{"formula": "N2H4* → NH2NH* + H* on Rh(111) precovered with 11.9 F/nm²", "case": "surface cell area 1.01 nm²", "xc": "harmonic transition-state theory on RPBE//rev-vdW-DF2", "remark": "a lower path, on which other bonds change too, may exist; any barrier to entering the layer is left out", "log₁₀ of the reaction probability per gas-surface collision at 300 °C, without blocking by the layer": -9.0}
{"formula": "reaction Mo(CH2CHCH2)Cp(CO)2* → Mo(cyclo[CCHCHCHCH])(CH2CHCH2)(CO)2* + H* on Mo(110) precovered with 9.1 NH per nm²", "case": "surface cell area 1.75 nm²", "xc": "harmonic transition-state theory on RPBE//rev-vdW-DF2", "remark": "the layer has a lower arrangement that the search missed; the barrier may be too high, as the path starts above the reactants' lowest state; the layer rearranges into a higher form than its reference, and a lower one may exist; may be too fast, as any rise to the separated fragments isn't counted", "log₁₀ of the reaction probability per gas-surface collision at 300 °C, without blocking by the layer": -36.2}